Simulation summary

orthorhombic Au4CuSn3 in Pmm2
functional: PET-MAD-S 1.6 (machine-learned potential)
remark: without LO-TO splitting
maximum zone-center phonon frequency (no LO-TO splitting): 180 cm-1

Zr3AuZn2 in P4mm
functional: PBEsol+SOC
remark: doubtful: it includes the strain energy of another functional's geometry
enthalpy of formation: -0.31 eV atom⁻¹

tetragonal GeO8Ti2Zr in I-4
functional: DFT (PBEsol)
remark: without LO-TO splitting
maximum zone-center phonon frequency (no LO-TO splitting): 761 cm-1

A15 V3Sb in Pm-3n
functional: rSCAN
enthalpy of formation: -0.27 eV atom⁻¹

rhombohedral Cl6KPb2Tl in R3, +3% isotropic strain within the (10-10) plane
functional: PET-MAD-S 1.6 (machine-learned potential)
strain energy per atom: 3.744 meV per atom
mean in-plane stress σ∥ (positive = tensile): 0.596 GPa

Ca4NBiTe in Cmcm
functional: DFT (PBEsol)
hole effective mass mh* harmonically averaged over directions: 0.216 m0
GH: 30.24 GPa
Hill Young's modulus EH: 74.90 GPa
Poisson's ratio (Hill): 0.238
aggregate compressional wave velocity VP: 4.326 km/s

trigonal CsGaHP in P3m1
functional: SOGGA11-X
volume: 23.6 A^3/atom

trigonal CaF6LaNa in P3
functional: PET-MAD-S 1.6 (machine-learned potential)
enthalpy of formation: -4.10 eV atom⁻¹

trigonal LaO6PtSb in P312, -0.8% isotropic strain within the (0001) plane
functional: HSE12
calculated E_gap: 4.74 eV

trigonal BaILuO6 in P312, +1% isotropic strain within the (0001) plane
functional: DFT (PBEsol)
volume: 16.5 A^3/atom

WMo3Se8 in P-6m2
functional: PBEsol+DMFT
highest long-lived on-site d-electron moment in the paramagnetic (PM) phase: 0.066 Bohr magnetons
maximum instantaneous local moment of a d shell: 1.755 Bohr magnetons

rhombohedral Hf2NZn in R-3m, +2.4% isotropic strain within the (0001) plane
functional: DFT (PBEsol)
volume: 15.6 A^3/atom

tetragonal PdV2 in P4/nmm, at p = 2 GPa
functional: DFT-LDA
calculated E_gap: 0.00 eV

tetragonal Cd3Mg3S4Se2 in P4mm
functional: DFT (PBEsol)
enthalpy of formation: -0.94 eV atom⁻¹

SnGe2SiSe8 in P-4
functional: DFT (PBEsol)
elastic constant C13: 19.52 GPa
elastic constant C33: 34.34 GPa
elastic constant C44: 18.91 GPa
Poisson's ratio (Hill): 0.246
aggregate compressional wave velocity VP: 2.632 km/s
transverse acoustic velocity vT in polycrystalline form: 1.528 km/s

Ge5C3 in Cm, +2% biaxial strain in the (001) plane
functional: DFT (r2SCAN)
wavenumber of the lowest-lying optical phonon at the Brillouin zone centre (negative if imaginary): 81.67 cm-1

MoNiGa in I4mm
functional: DFT (PBEsol)
elastic constant C13: 186.8 GPa
elastic constant C33: 233.0 GPa
elastic constant C44: 128.7 GPa
direction-averaged Drude plasma frequency: 4.966 eV
ωp (basal plane): 5.356 eV
ħω_p,c: 4.075 eV

Sr2TeBr2 in R-3m, +0.75% uniaxial strain along [0001]
functional: HSE06+D3
lattice constant a: 4.643 Å
unit-cell parameter c: 30.43 Å
density ρ: 4.057 g/cm3
average nearest-neighbor distance ⟨dNN⟩: 3.120 Å
min. Te–1NN distance: 3.327 Å
longest Te bond length in the first coordination shell: 3.327 Å

monoclinic AlLi2O4Rh in P2/m
functional: revM11
calculated E_gap: 9.93 eV

cubic CuPd2Zn in Fm-3m
functional: DFT-LDA
volume: 12.8 A^3/atom

IrRh4Al5 in P4/m
functional: MACE-MPA-0 (machine-learned potential)
elastic constant C44: 120.9 GPa
Poisson's ratio (Hill): 0.288
aggregate compressional wave velocity VP: 6.240 km/s
transverse acoustic velocity vT in polycrystalline form: 3.403 km/s
θD from elastic constants: 474.2 K

SiGe4C in P3m1
functional: hybrid DFT (HSE06)
calculated E_gap: 0.00 eV

orthorhombic iron palladium in Fddd
functional: DFT (r2SCAN)
density of states within about 0.4 eV of the Fermi energy: 0.811 states/eV per atom
spin polarisation in the vicinity of the Fermi level: -70.68 %
largest local spin magnetic moment μ_spin: 3.275 Bohr magnetons
experiment: FePd (P4/mmm): ordered moment 2.9 μB (for Fe, neutron diffraction)

NaAgC2 in P4/mmm
functional: TPSS
hole effective mass mh* harmonically averaged over directions: 0.980 m0

monoclinic Au2Pd3Sn in P2/m
functional: DFT (r2SCAN)
lattice constant a: 4.227 Å
unit cell dimension b: 3.840 Å
unit-cell parameter c: 6.487 Å
density ρ: 13.87 g/cm3
average nearest-neighbor distance ⟨dNN⟩: 2.788 Å
average distance from Au to its 12 nearest neighbors: 2.873 Å

cubic O4Zn2Zr in Fd-3m
functional: DFT (r2SCAN)
wavenumber of the lowest-lying optical phonon at the Brillouin zone centre (negative if imaginary): 113.5 cm-1
average κL at 300 K: 7.455 W m-1 K-1
direction-averaged lattice contribution to the thermal conductivity at 300 K with every element isotopically pure: 7.519 W m-1 K-1

trigonal S3Se5W4 in P3m1, -1.2% isotropic strain within the (0001) plane
functional: GFN1-xTB (tight binding)
remark: doubtful: it relaxed to a cell whose proportions differ from the given one's by over 8%
volume: 17.7 A^3/atom

HfPtZn2 in Fm-3m
functional: DFT (r2SCAN)
enthalpy of formation: -0.51 eV atom⁻¹

orthorhombic Cd3Se2Te2Zn in Amm2
functional: DFT (PBEsol)
electron effective mass m*: 0.05 m0

cubic Al3GaPd4 in Im-3m
functional: hybrid DFT (HSE06)
enthalpy of formation: -0.97 eV atom⁻¹

monoclinic Br5Na2Tl3 in C2/m
functional: LAK
remark: doubtful: it includes the strain energy of another functional's geometry
enthalpy of formation: -1.48 eV atom⁻¹

Nb2O2IBr3 in P1
functional: DFT-LDA
remark: doubtful
volume: 22.0 A^3/atom